Simulation summary

A substitutional antimony impurity complexed with a fluorine interstitial in diamond-cubic Ge (Fd-3m, cubic) (at the measured lattice, charge 0, atom: Sb with 1 F at 2.31 Å and 4 Ge at 2.62 to 2.63 Å, part of the defect) was studied in HSE06 ΔSCF on r2SCAN geometries (remark: such values missed their lab check, which had only other elements; one k-point can split like atoms by about 0.3 eV), where its Sb 3d core-level binding energy shift relative to substitutional Sb on the Ge site in charge state +1 equals -0.29 eV.

Gallium-site scandium in cubic GaSb (charge 0, atom: Sb with 3 Ga at 2.64 to 2.65 Å and 1 Sc at 2.81 Å, 2.8 Å from the defect) was studied in r2SCAN ΔSCF (remark: such values missed their lab check, which had only other elements; one k-point can split like atoms by about 0.3 eV), where its Sb 3d binding energy shift with respect to the pristine bulk equals -0.29 eV, its initial-state contribution to the Sb 3d core-level shift relative to the perfect crystal equals -0.35 eV and its core-hole screening component of the antimony 3d XPS chemical shift vs. the defect-free crystal equals 0.06 eV.